C$_{11}$H$_{12}$Au$_2$Cl$_8$N$_2$ (space group Ima2, no. 46) by r2SCAN+rVV10 => energy of formation -0.2 eV per atom
W$_2$CrIr$_9$ (space group P4/mmm, no. 123) by r2SCAN => energy of formation -0.3 eV per atom
FePt$_6$Cu (space group Fm$\bar{3}$m, no. 225) by r2SCAN => energy of formation -0.2 eV per atom
Cs$_3$NbBr$_7$ (space group Cm, no. 8) by r2SCAN+rVV10 => energy of formation -1.6 eV per atom
Sr$_2$MgS$_3$ (space group Pnma, no. 62) by r2SCAN => energy of formation -2.1 eV per atom
WO(P2O7) (space group P21/c) by r2SCAN => energy of formation -2.2 eV per atom
KTb(C$_2$O$_4$)(SO$_4$)·H$_2$O (space group P2$_1$/c, no. 14) by r2SCAN+rVV10 => energy of formation -1.9 eV per atom
Sc$_2$Pt$_9$Bi (space group P4/mmm, no. 123) by r2SCAN => energy of formation -0.8 eV per atom
BaB$_2$O$_3$(OH)$_2$ (space group P2/c, no. 13) by r2SCAN => energy of formation -2.4 eV per atom
C$_{14}$H$_4$N$_2$O$_8$Pb$_2$ (space group C2/c, no. 15) by r2SCAN+rVV10 => energy of formation -0.6 eV per atom
TaFeIr$_2$ (space group P4/mmm, no. 123) by r2SCAN => energy of formation -0.5 eV per atom
AgCd$_2$GaSe$_4$ (space group Cm, no. 8) by r2SCAN+rVV10 => energy of formation -0.6 eV per atom